## PmRhTeO₆ (P3̄1c)
r2SCAN results
mean Bader charge on promethium atoms: 2.35 e
mean Bader charge on rhodium atoms: 1.41 e
mean Bader charge on tellurium atoms: 3.37 e
mean Bader charge on oxygen atoms: -1.19 e

## Ti₃SiC (Cmcm)
r2SCAN results
mean Bader charge on titanium atoms: 1.32 e
mean Bader charge on silicon atoms: -1.83 e
mean Bader charge on carbon atoms: -2.12 e

## BiSc₆S₃ (P2₁/m)
r2SCAN results
mean Bader charge on bismuth atoms: -1.66 e
mean Bader charge on scandium atoms: 1.17 e
mean Bader charge on sulfur atoms: -1.79 e

## LaYSbTe (R3m)
r²SCAN+rVV10 results
mean Bader charge on lanthanum atoms: 1.53 e
mean Bader charge on yttrium atoms: 1.72 e
mean Bader charge on antimony atoms: -1.79 e
mean Bader charge on tellurium atoms: -1.45 e

## MgPd9Sn2 (P4/mmm)
r2SCAN results
mean Bader charge on magnesium atoms: 1.62 e
mean Bader charge on palladium atoms: -0.38 e
mean Bader charge on tin atoms: 0.89 e

## Y₈BTe₄Se₃ (R3̄m)
r²SCAN+rVV10 results
mean Bader charge on yttrium atoms: 1.68 e
mean Bader charge on boron atoms: -2.63 e
mean Bader charge on tellurium atoms: -1.45 e
mean Bader charge on selenium atoms: -1.66 e

## La₂MnGe₃ (Pmm2)
r2SCAN results
mean Bader charge on lanthanum atoms: 1.45 e
mean Bader charge on manganese atoms: 0.07 e
mean Bader charge on germanium atoms: -0.99 e

## Zr(NH₃)F₄ (P1̄)
r²SCAN+rVV10 results
mean Bader charge on zirconium atoms: 2.87 e
mean Bader charge on nitrogen atoms: -1.20 e
mean Bader charge on hydrogen atoms: 0.44 e
mean Bader charge on fluorine atoms: -0.75 e